Computed values

Q: What does r²SCAN+rVV10 give for BrI₃U (Cmcm)?
A: The electron m* (∥ a) is 4.1 m₀.